Computed values

Formula; Space group; System; Theory; Result
trigonal In5AlN4P2; P3m1; Zn at the In position (site 5 of 5), 20% Zn; WC; density of states within about 0.4 eV of the Fermi level 0.146 states/eV per atom
NaCl-type NpP; -; Ta at the Np position, 1 in 16; DFT-r2SCAN; "density of states within about 0.4 eV of the Fermi level 1.101 states/eV per atom; spin polarisation near the Fermi level 66.43 %; net spin moment of the cell 54.13 μB; largest spin moment on one atom 3.515 μB"